DFT results

formula  space group  system  method  remark  defect formation energy [eV]
InAu₃Zr₄  P4/mmm  neutral In(Zr) center, 32-atom cell, from the pure elements  DFT-LDA  doubtful: it includes the strain energy of another functional's geometry  0.4
MnCrVSi  F-43m  neutral v(Cr) center, 32-atom cell, from the pure elements  DFT (r2SCAN)  doubtful  0.6
ZnRuSrP  P4/nmm  neutral V(Sr) center, 32-atom cell, from the pure elements  PET-MAD-S 1.6 (machine-learned potential)  -  2.6
AsP₅  -  neutral V(P) center (site 4 of 5) in a sheet, 30-atom cell, As-rich  hybrid DFT (HSE06)  -  1.9